First-principles data

Crystal  Space group  Functional  Remark  Result
Nb6ZnIn  Cmmm  r2SCAN meta-GGA  -  PDOS(E_F) of niobium 4d orbitals per eV per atom of Nb 0.68; PDOS(E_F) of zinc 3d orbitals per eV per atom of Zn 0.018; PDOS(E_F) of indium 5s orbitals per eV per atom of In 0.033; PDOS(E_F) of indium 5p orbitals per eV per atom of In 0.28
RbNa2Sn2Cl7  Imm2  r2SCAN+rVV10  -  electron density-of-states effective mass 1.7 m_0; effective density of states in the conduction band at 300 K 5.5e+19 per cm³; ΔE to next CB 0.24 eV; hole effective mass m_p* 0.51 m_0; hole density-of-states effective mass 1.2 m_0; N_V (300 K) 3.3e+19 per cm³
MnPd3Al2  P4/mmm  r2SCAN meta-GGA  -  largest on-site spin moment (sphere-integrated) 4.23 Bohr magnetons
Pt5Cu4Zn  P4/mmm  r2SCAN meta-GGA  -  nearest-neighbour Pt–Cu distance 2.63 Å; nearest-neighbour Pt–Zn distance 2.65 Å
RbTl2AuO2  Pnnm  r2SCAN+rVV10  -  energy separation between the two highest valence bands 0.00 eV
Pd3Au2Al2  C2/m  r2SCAN meta-GGA  -  resistivity–mean free path product along the worst axis 15.5 ×10⁻¹⁶ Ω m²
Ba4AlSi3  Pmm2  r2SCAN meta-GGA  -  formation energy -0.46 eV/atom
Cs2MnSe3  Cmcm  r2SCAN+rVV10  -  nearest-neighbour Mn–Se distance 2.38 Å; nearest-neighbour Cs–Se distance 3.60 Å
Gd4NCl5  C2/m  r2SCAN meta-GGA  -  n(Cl 3p) per atom summed over filled states 5.3; DOS-weighted average of E − E_VBM over occupied Cl 3p states -6.12 eV
TlNpNbO6  P-31c  r2SCAN+U  -  depth of the other spin channel's band edge below the valence band maximum 0.09 eV; opposite-spin conduction band edge above the CBM 0.29 eV
zirconium ditelluride (ZrTe2)  C2/m  r2SCAN+rVV10  -  free-carrier plasma energy without interband screening 2.67 eV; smallest principal value of unscreened ħω_p 1.44 eV; lowest volume plasmon energy E_p 17.66 eV; solar energy absorption of an opaque layer 58 %; VLT (10 nm film) 28 %; hyperbolic bandwidth 0.13 eV
FeTa4Se4  Pbam  r2SCAN+rVV10  -  formation energy -0.68 eV/atom
Sr2HoBiO6  P2_1/c  HSE06 hybrid DFT  4f levels left out  calculated minimum direct band gap 4.02 eV; calculated band-gap energy (incl. SOC) 3.78 eV; calculated direct gap E_g,dir with spin-orbit coupling included 4.04 eV
Cs2NbI5Br  I4mm  r2SCAN+rVV10  -  electron eff. mass (ab plane) 1.7 m_0; electron m* (∥ c) 0.95 m_0
HfFeRuSn  F-43m  r2SCAN meta-GGA  -  log-log slope of magnetic moment versus volume 6.99; bulk modulus of elasticity 175 GPa
Ca2Ni2Sn  Cmmm  r2SCAN meta-GGA  -  DOS(E_F) (with SOC) 0.58 per eV per atom